crystal  case  theory  remark  shortest distance across the vacancy, N-N [Å]
a Ti vacancy in a stack of monoclinic ZrO2(010) between TiN(001) electrodes  in the electrode's outer plane at interface 1, at a site bonded to 5 N + 1 O, 9.2×10¹³ per cm²  DFT-r2SCAN  one site in one model  2.93